Al–Bi pair (neutral atoms, isolated), lowest electronic state found, spin-unrestricted / scalar-relativistic r²SCAN / spin-squared expectation value ⟨S²⟩ at 1.2 Å 0.00 / spin-squared expectation value ⟨S²⟩ at 1.3 Å 0.00 / spin-squared expectation value ⟨S²⟩ at 1.4 Å 0.00 / spin-squared expectation value ⟨S²⟩ at 1.5 Å 0.00 / spin-squared expectation value ⟨S²⟩ at 1.6 Å 0.00 / spin-squared expectation value ⟨S²⟩ at 1.8 Å 0.00
Cu–Rb pair (neutral atoms, isolated), lowest electronic state found, spin-unrestricted / scalar-relativistic r²SCAN / spin-squared expectation value ⟨S²⟩ at 1.2 Å 0.00 / spin-squared expectation value ⟨S²⟩ at 1.3 Å 0.00 / spin-squared expectation value ⟨S²⟩ at 1.4 Å 0.00 / spin-squared expectation value ⟨S²⟩ at 1.5 Å 0.00 / spin-squared expectation value ⟨S²⟩ at 1.6 Å 0.00 / spin-squared expectation value ⟨S²⟩ at 1.8 Å 0.00
an isolated pair of neutral Rb and Te atoms, lowest electronic state found, spin-unrestricted / scalar-relativistic r²SCAN / spin-squared expectation value ⟨S²⟩ at 1.3 Å 0.75 / spin-squared expectation value ⟨S²⟩ at 1.4 Å 0.75 / spin-squared expectation value ⟨S²⟩ at 1.5 Å 0.75 / spin-squared expectation value ⟨S²⟩ at 1.6 Å 0.75 / spin-squared expectation value ⟨S²⟩ at 1.8 Å 0.75 / spin-squared expectation value ⟨S²⟩ at 2 Å 0.75
P–Cu pair (neutral atoms, isolated), lowest electronic state found, spin-unrestricted / scalar-relativistic r²SCAN / spin-squared expectation value ⟨S²⟩ at 0.5 Å 0.00 / spin-squared expectation value ⟨S²⟩ at 0.6 Å 0.55 / spin-squared expectation value ⟨S²⟩ at 0.7 Å 0.00 / spin-squared expectation value ⟨S²⟩ at 0.8 Å 2.01 / spin-squared expectation value ⟨S²⟩ at 0.9 Å 2.01 / spin-squared expectation value ⟨S²⟩ at 1 Å 2.01
P–I pair (neutral atoms, isolated), lowest electronic state found, spin-unrestricted / scalar-relativistic r²SCAN / spin-squared expectation value ⟨S²⟩ at 2 Å 2.01 / spin-squared expectation value ⟨S²⟩ at 2.2 Å 2.01
single gas-phase pair of neutral Mo atoms, lowest electronic state found, spin-unrestricted / scalar-relativistic r²SCAN / spin-squared expectation value ⟨S²⟩ at 0.7 Å 2.01 / spin-squared expectation value ⟨S²⟩ at 0.8 Å 0.45 / spin-squared expectation value ⟨S²⟩ at 0.9 Å 0.00 / spin-squared expectation value ⟨S²⟩ at 1 Å 0.10 / spin-squared expectation value ⟨S²⟩ at 1.1 Å 0.26 / spin-squared expectation value ⟨S²⟩ at 1.2 Å 0.37
He–Sr pair (neutral atoms, isolated), lowest electronic state found, spin-unrestricted / scalar-relativistic r²SCAN / spin-squared expectation value ⟨S²⟩ at 3.5 Å 0.00 / spin-squared expectation value ⟨S²⟩ at 3.75 Å 0.00
an isolated pair of neutral F and W atoms, lowest electronic state found, spin-unrestricted / scalar-relativistic r²SCAN / spin-squared expectation value ⟨S²⟩ at 1.1 Å 0.76 / spin-squared expectation value ⟨S²⟩ at 1.2 Å 0.76 / spin-squared expectation value ⟨S²⟩ at 1.3 Å 0.77 / spin-squared expectation value ⟨S²⟩ at 1.4 Å 0.78 / spin-squared expectation value ⟨S²⟩ at 1.5 Å 3.78 / spin-squared expectation value ⟨S²⟩ at 1.6 Å 8.76
Si–Nb pair (neutral atoms, isolated), lowest electronic state found, spin-unrestricted / scalar-relativistic r²SCAN / spin-squared expectation value ⟨S²⟩ at 1.8 Å 3.78 / spin-squared expectation value ⟨S²⟩ at 2 Å 3.83
S–W pair (neutral atoms, isolated), lowest electronic state found, spin-unrestricted / scalar-relativistic r²SCAN / spin-squared expectation value ⟨S²⟩ at 1.2 Å 2.01 / spin-squared expectation value ⟨S²⟩ at 1.3 Å 1.00 / spin-squared expectation value ⟨S²⟩ at 1.4 Å 1.01 / spin-squared expectation value ⟨S²⟩ at 1.5 Å 1.01 / spin-squared expectation value ⟨S²⟩ at 1.6 Å 1.01 / spin-squared expectation value ⟨S²⟩ at 1.8 Å 1.01
As–Hg pair (neutral atoms, isolated), lowest electronic state found, spin-unrestricted / scalar-relativistic r²SCAN / spin-squared expectation value ⟨S²⟩ at 0.35 Å 1.76 / spin-squared expectation value ⟨S²⟩ at 0.4 Å 0.75 / spin-squared expectation value ⟨S²⟩ at 0.45 Å 0.76 / spin-squared expectation value ⟨S²⟩ at 0.5 Å 0.76 / spin-squared expectation value ⟨S²⟩ at 0.6 Å 0.75 / spin-squared expectation value ⟨S²⟩ at 0.7 Å 0.75
Be–La pair (neutral atoms, isolated), lowest electronic state found, spin-unrestricted / scalar-relativistic r²SCAN / spin-squared expectation value ⟨S²⟩ at 0.125 Å 0.75 / spin-squared expectation value ⟨S²⟩ at 0.15 Å 0.75 / spin-squared expectation value ⟨S²⟩ at 0.2 Å 0.75 / spin-squared expectation value ⟨S²⟩ at 0.25 Å 0.75 / spin-squared expectation value ⟨S²⟩ at 0.3 Å 0.75 / spin-squared expectation value ⟨S²⟩ at 0.35 Å 0.75
K–Mo pair (neutral atoms, isolated), lowest electronic state found, spin-unrestricted / scalar-relativistic r²SCAN / spin-squared expectation value ⟨S²⟩ at 1.2 Å 3.76 / spin-squared expectation value ⟨S²⟩ at 1.3 Å 3.76 / spin-squared expectation value ⟨S²⟩ at 1.4 Å 3.76 / spin-squared expectation value ⟨S²⟩ at 1.5 Å 3.77 / spin-squared expectation value ⟨S²⟩ at 1.6 Å 3.78 / spin-squared expectation value ⟨S²⟩ at 1.8 Å 8.79
Au–Bi pair (neutral atoms, isolated), lowest electronic state found, spin-unrestricted / scalar-relativistic r²SCAN / spin-squared expectation value ⟨S²⟩ at 1.6 Å 2.01 / spin-squared expectation value ⟨S²⟩ at 1.8 Å 2.01 / spin-squared expectation value ⟨S²⟩ at 2 Å 2.01 / spin-squared expectation value ⟨S²⟩ at 2.2 Å 2.01 / spin-squared expectation value ⟨S²⟩ at 2.4 Å 2.01
an isolated pair of neutral Ne and Pt atoms, lowest electronic state found, spin-unrestricted / scalar-relativistic r²SCAN / spin-squared expectation value ⟨S²⟩ at 1.2 Å 0.00 / spin-squared expectation value ⟨S²⟩ at 1.3 Å 0.00 / spin-squared expectation value ⟨S²⟩ at 1.4 Å 0.00 / spin-squared expectation value ⟨S²⟩ at 1.5 Å 0.00 / spin-squared expectation value ⟨S²⟩ at 1.6 Å 0.00 / spin-squared expectation value ⟨S²⟩ at 1.8 Å 0.00
an isolated pair of neutral In and I atoms, lowest electronic state found, spin-unrestricted / scalar-relativistic r²SCAN / spin-squared expectation value ⟨S²⟩ at 0.35 Å 0.00 / spin-squared expectation value ⟨S²⟩ at 0.4 Å 0.00 / spin-squared expectation value ⟨S²⟩ at 0.45 Å 0.00 / spin-squared expectation value ⟨S²⟩ at 0.5 Å 0.00 / spin-squared expectation value ⟨S²⟩ at 0.6 Å 6.01 / spin-squared expectation value ⟨S²⟩ at 0.7 Å 6.01